Computed values

According to RPBE, Ga diffusion along the Σ5 (210)[001] symmetric tilt grain boundary in fcc Cu (remark: the same calculation in r2SCAN missed its lab check) has a ΔE_seg (reference: most stable solute site in bulk Cu, negative = segregation favored) of -0.16 eV.